Simulation summary

hydroxylated m-ZrO$_2$($\bar{1}$11) surface (4.5 bridging OH/nm²), reaction O-H* + HfCl4 → O-HfCl3* + HCl at a full inhibitor layer of bis(dimethylamino)dimethylsilane (bound by SiMe2(NMe2)2 + H* → SiC4H12N* + C2H7N; 2.3 per nm²), less one molecule per cell,, 1.33 nm² slab cell, gas phase at 10 Pa by transition-state theory on optB88-vdW//r2SCAN+rVV10 (remark: not checked against measurements; with estimated vibrations) → Arrhenius activation energy of the surface reaction starting from the adsorbed state at 250 °C 1.03 eV, log10 of the surface reaction rate constant relative to the adsorbed state, k in s⁻¹, T = 250 °C 3.2, lg(k$_{rev}$/s⁻¹), T = 250 °C 7.7, Arrhenius activation energy for desorption of the gaseous product at 250 °C 0.32 eV, log10 of the desorption rate constant of the gaseous product in s⁻¹ at 250 °C 12.2, log10 of the reactive sticking coefficient at 250 °C 0.0